DFT results

crystal & space group & functional & result \\
\hline
V6WSi & Pm-3 & r2SCAN+SOC & E$_{f}$ -0.2 eV/atom \\
MgTiIrGa & F-43m & HSE03 & theoretical band gap 1.5 eV \\